Rh₂PdGa [I4/mmm] | DFT-PBEsol | C13 202.2 GPa | C33 280.4 GPa | C44 119.6 GPa | directionally averaged bare plasma frequency 4.178 eV | in-plane Drude plasma frequency 4.316 eV | c-axis Drude plasma frequency 3.885 eV
ScTiIrGa [P4mm] | DFT-HSE06 | C13 112.2 GPa | C33 188.1 GPa | C44 69.91 GPa | Poisson's ratio (Voigt–Reuss–Hill average) 0.287 | polycrystalline longitudinal sound velocity 5.096 km s⁻¹ | aggregate shear-wave velocity VS 2.788 km s⁻¹